{"compound": "V₇Nb₇SnSiO₃₂", "space_group": "P1", "method": "r2SCAN+U", "density [g/cm³]": 5.40, "E_compound − E_competing phases [meV atom⁻¹]": 76}
{"compound": "PbNi₄Ta", "space_group": "P4/nmm", "method": "r2SCAN", "density [g/cm³]": 11.28, "cohesive energy per atom [eV per atom]": 5.09, "electronic DOS g(EF) [per eV per atom]": 0.337}
{"compound": "Ge", "space_group": "C2/m", "method": "r2SCAN+rVV10", "density [g/cm³]": 5.25, "E_compound − E_competing phases [meV atom⁻¹]": 48, "cohesive energy per atom [eV per atom]": 4.01, "electronic DOS g(EF) [per eV per atom]": 0.04, "observed": "Ge (diamond type, Fd-3m): density = 5.35 g/cm³; Ge (diamond, Fd-3m): cohesive energy = 3.88 eV per atom (0 K)"}
{"compound": "Ta₁₅CuSi₆N₂₄", "space_group": "P6̄2m", "method": "r2SCAN", "density [g/cm³]": 10.81, "E_compound − E_competing phases [meV atom⁻¹]": 68, "cohesive energy per atom [eV per atom]": 7.02, "electronic DOS g(EF) [per eV per atom]": 0.18}
{"compound": "Pb₂₁CoV₆O₅₆P₇", "space_group": "R3", "method": "r2SCAN+rVV10", "density [g/cm³]": 7.54, "E_compound − E_competing phases [meV atom⁻¹]": 27, "cohesive energy per atom [eV per atom]": 5.12}
{"compound": "PtWSi₄", "space_group": "Cmce", "method": "r2SCAN", "density [g/cm³]": 9.10, "E_compound − E_competing phases [meV atom⁻¹]": 197, "cohesive energy per atom [eV per atom]": 5.58, "electronic DOS g(EF) [per eV per atom]": 0.19}
{"compound": "ScSiTe3", "space_group": "P-1", "method": "r2SCAN+rVV10", "density [g/cm³]": 4.87, "E_compound − E_competing phases [meV atom⁻¹]": -31, "cohesive energy per atom [eV per atom]": 4.11}
{"compound": "In₃₁Rb", "space_group": "I4/mmm", "method": "r2SCAN", "density [g/cm³]": 6.96, "E_compound − E_competing phases [meV atom⁻¹]": 46, "electronic DOS g(EF) [per eV per atom]": 0.41}